Calculated properties

formula	space group	functional	V/N [Å^3/atom]
In2Ga2Al2AsSb5	P1	MACE-MPA-0 (machine-learned potential)	30.6
VNbO4	C2/m	PBEsol	12.4
Cu4ZnCdGe2Te8	C2	r²SCAN	27.8
ScNi2Ge3	I4/mmm	r²SCAN	15.5